Simulation summary

amorphous InGaZnO4 of low density (5.24 g/cm³), O atom (bonded to 1 In, 1 Ga and 1 Zn; 3.83 Å from the defect) at an O vacancy holding two H (charge +2; as one H on metal and a hydroxyl; the missing O was bonded to 2 In and 2 Zn; nearest metals In at 2.0 Å, In at 2.2 Å, Zn at 2.2 Å, Zn at 2.3 Å and Ga at 3.4 Å) by HSE06 on r2SCAN geometries (remark: such values missed their lab check; a learned potential made the glass) → oxygen-17 quadrupolar coupling C_Q 6.42 MHz
vitreous SiO2, one H2 molecule, at the migration bottleneck of one glass model, inside a ring with 7 Si and 7 O members, centred 2.05 Å from the nearest atom before gas insertion, tightest contact 2.40 Å from guest H to host O by r2SCAN on r2SCAN+rVV10 geometries (remark: not checked against measurements; a learned potential made the glass) → overall permeation barrier along the optimal minimum-energy path (MEP) through the glass, referenced to the isolated gas species 0.37 eV, diffusion barrier (highest point on the lowest-barrier path through the glass, relative to the lowest-energy site) 0.41 eV